Simulation summary

Ge2MoN4 in P-6m2, carriers: electrons
functional: HSE06
electron mass in HSE06, in the lightest direction: 0.32 mₑ
assured density-of-states mass of the electrons in HSE06: 0.81 mₑ
complexity factor of the electrons in HSE06: 2.2
assured complexity factor of the electrons in HSE06: 2.2
least vertical distance from the electrons' band to the next, near its edge, in HSE06: 0.07 eV
least vertical distance from the electrons' band to the next, near its edge, in HSE06, up to 5 eV: 0.07 eV

GeO8Te3 in Ia-3, carriers: electrons
functional: HSE06
electron mass in HSE06, in the lightest direction: 1.14 mₑ
electron mass in HSE06, in the heaviest direction: 1.14 mₑ
assured density-of-states mass of the electrons in HSE06: 1.06 mₑ
complexity factor of the electrons in HSE06: 0.9
assured complexity factor of the electrons in HSE06: 0.9
least vertical distance from the electrons' band to the next, near its edge, in HSE06: 0.06 eV